1. AlAs1−xSbx (x = 0.75)/HgxZn1−xTe (x = 0.25) heterojunction, pseudomorphic on GaAs0.125Sb0.875(110): HSE06 with spin–orbit coupling (remark: this method failed a lab check: barrier for electrons) electron barrier from the first layer into the second -0.193 eV
2. GaAs1−xSbx (x = 0.4375)/AlxGa1−xAs (x = 0.5) heterojunction, pseudomorphic on AlAs0.75Sb0.25(001): HSE06 with spin–orbit coupling electron barrier from the first layer into the second 0.261 eV, hole barrier from the first layer into the second 0.623 eV, theoretical first layer's gap 0.796 eV, theoretical second layer's gap 1.68 eV
3. InxGa1−xAs (x = 0.4375)/In0.5Ga0.5As0.125P0.875 heterojunction, pseudomorphic on GaAs(001): HSE06 with spin–orbit coupling electron barrier from the first layer into the second 0.471 eV, hole barrier from the first layer into the second 0.528 eV, theoretical first layer's gap 0.784 eV, theoretical second layer's gap 1.78 eV
4. AlxGa1−xAs (x = 0.1875)/AlxGa1−xAs (x = 0.5) heterojunction, pseudomorphic on GaAs(001): HSE06 with spin–orbit coupling electron barrier from the first layer into the second 0.239 eV, hole barrier from the first layer into the second 0.183 eV, theoretical first layer's gap 1.53 eV, theoretical second layer's gap 1.96 eV
5. ZnxCd1−xSe (x = 0.5625)/Zn0.625Mg0.375Se0.75Te0.25 heterojunction, pseudomorphic on InP(001): HSE06 with spin–orbit coupling electron barrier from the first layer into the second 0.504 eV, hole barrier from the first layer into the second -0.0777 eV, theoretical first layer's gap 1.78 eV, theoretical second layer's gap 2.20 eV
6. ZnxCd1−xSe (x = 0.0625)/CdxMg1−xSe (x = 0.5) heterojunction, pseudomorphic on Zn0.125Cd0.875Se(001): HSE06 with spin–orbit coupling electron barrier from the first layer into the second 0.543 eV, hole barrier from the first layer into the second 0.385 eV, theoretical first layer's gap 1.41 eV, theoretical second layer's gap 2.34 eV
7. InxGa1−xAs (x = 0.3125)/In0.4375Al0.5625As0.5P0.5 heterojunction, pseudomorphic on In0.2Ga0.8As(001): HSE06 with spin–orbit coupling electron barrier from the first layer into the second 0.592 eV, hole barrier from the first layer into the second 0.554 eV, theoretical first layer's gap 0.826 eV, theoretical second layer's gap 1.97 eV
8. GaAs1−xSbx (x = 0.3125)/InxAl1−xAs (x = 0.25) heterojunction, pseudomorphic on In0.25Al0.75As(001): HSE06 with spin–orbit coupling electron barrier from the first layer into the second 0.349 eV, hole barrier from the first layer into the second 0.745 eV, theoretical first layer's gap 0.834 eV, theoretical second layer's gap 1.93 eV